PBE predicts that C4 Ge3 Si5 (space group Pm, #6) (+1.6% (100) biaxial strain) has an electronic density of states near the Fermi level (within about 0.4 eV) of 0.176 states/eV per atom and an average in-plane stress (σ$_{xx}$ + σ$_{yy}$)/2 (tensile > 0) of 2.668 GPa.
GW (G0W0@PBE) gives GeSi3O8 (space group Cmmm) a calculated band gap of 6.63 eV.
HSE06 predicts that Ba2 O6 Sn1 Ti1 (space group Fm-3m, #225) has a calculated E$_{g}$ (direct) of 4.254 eV.
PBEsol predicts that Co3 Mo1 Rh3 Ti1 (space group P4mm, #99) has a bulk modulus B$_{0}$ of 272 GPa.
r2SCAN predicts that TiNbAlC (space group P-6m2) (+1.6% biaxial strain in the (0001) plane, other dimensions held) has a mean NN distance of 2.338 Å, a shortest Nb nearest-neighbour distance of 2.209 Å and a d$_{max}$ from Nb to its first coordination shell of 2.209 Å.
PBE gives La1 O3 Sc1 (space group P3m1, #156) (remark: doubtful: it includes the strain energy of another functional's geometry) a ΔE$_{f}$ of -3.30 eV/atom.
optB88-vdW predicts that Nb1 Se3 Sn2 Te3 (space group P3m1, #156) (at the lattice parameters of Sn$_{2}$VSe$_{3}$Te$_{3}$) has an electronic density of states near the Fermi level (within about 0.2 eV) of 0.647 states/eV per atom.
SevenNet-0 (machine-learned potential) predicts that Hf1 Pb1 S6 Ti2 (space group P4/mmm, #123) (remark: doubtful: it relaxed to a cell whose proportions differ from the given one's by over 8%; without LO-TO splitting) has a highest optical phonon frequency at Γ of 437 cm-1.
PBEsol gives Mo1 Ni1 (space group R-3m, #166) a cell volume per atom of 13.0 A^3/atom.
r2SCAN predicts that Ca1 Tl3 (space group Pm-3m, #221) has an electronic density of states near the Fermi level (within about 0.2 eV) of 0.522 states/eV per atom.
vdW-DF-cx predicts that Pb2ZnTe3 (space group P-3m1) has a ΔE$_{f}$ of -0.30 eV/atom.
LDA predicts that TlCl (space group Fm-3m) has a shear modulus (VRH average) of 8.68 GPa, a VRH Young's modulus of 23.68 GPa, an elastic stiffness constant C$_{11}$ of 65.15 GPa, an elastic stiffness constant C$_{12}$ of 10.86 GPa and an elastic stiffness constant C$_{44}$ of 3.02 GPa. Measurements on TlCl (Pm-3m) find a shear modulus of 9.3 GPa and a Young's modulus of 24 GPa.
rev-vdW-DF2 predicts that Mo2 Nb1 S8 W1 (space group Pmm2, #25) (uniaxially strained by +2.4% along [100]) has a d$_{max}$ from Nb to its first coordination shell of 2.454 Å and a strain averaged over the two transverse directions of -0.448 %.
PBE predicts that Ni1 Pt1 Ru1 Si6 (space group Imm2, #44) has an electronic density of states near the Fermi level (within about 0.2 eV) of 0.246 states/eV per atom.
MACE-MPA-0 (machine-learned potential) predicts that LiNbO3 (space group P4mm) (+3.38% shear strain between [001] and [110]) has a lowest q = 0 optical phonon frequency ν$_{opt}$ (minus sign if imaginary) of 185.5 cm-1.
WC gives O6 Sn1 Sr2 Zr1 (space group Pmm2, #25) an electron effective mass of 0.31 m_0.
HSE06 predicts that Al1 In1 P1 Sb1 (space group R3m, #160) has a calculated E$_{g}$ (direct) of 0.888 eV.
PBEsol gives Al4 C5 Hf1 Zr1 (space group R3m, #160) (ε$_{biax}$ = +2.4% in the (0001) plane, all other strains zero) a mean NN distance of 2.110 Å, a shortest Zr nearest-neighbour distance of 2.383 Å and a d$_{max}$ from Zr to its first coordination shell of 2.397 Å.
PBE+U predicts that Al1 Co3 Gd1 Nd2 (space group Cmcm, #63) has a cell volume per atom of 20.3 A^3/atom.
PBEsol gives Si2 Ti1 V1 (space group Cmmm, #65) (remark: doubtful: it includes the strain energy of another functional's geometry) a ΔE$_{f}$ of -0.48 eV/atom.
PBE+D3 gives perovskite MgGeO$_{3}$ (uniaxially strained by -3% along [001]) an electron effective mass of 0.36 m_0.
LDA gives Ge4 S2 Se1 Te1 (space group Pm, #6) a calculated E$_{g}$ (direct) of 0.755 eV.
PBE+D3(BJ) gives Nb1 Pt1 S2 Se2 (space group P3m1, #156) a density of 6.991 g/cm3, a mean NN distance of 2.496 Å, a lattice constant a of 3.512 Å, a c-axis length of 11.34 Å and a ⟨d$_{NN}$⟩ (Nb site, 6-fold coordination) of 2.506 Å.
PBE predicts that C2 Si3 (space group Cm, #8) (uniaxially strained by -0.8% along [010]) has a d$_{max}$ from Si to its first coordination shell of 2.392 Å and a strain averaged over the two transverse directions of 0.094 %.